- TiV2WN2 (titanium vanadium tungsten nitride) (Imm2): HSE12 computed band gap 0.00 eV
- RbNiInCl6 (rubidium nickel indium chloride) (P312), (11-20)-oriented surface, thickness t = 9.5 Å: DFT-PBEsol computed band gap 0.82 eV
- Pt-Sn compound Pt2Sn (I4/mmm): HSEsol computed band gap 0.00 eV
- Pb2PdCl6 (lead palladium chloride) (P2_1/c): DFT-HSE06 computed band gap 2.98 eV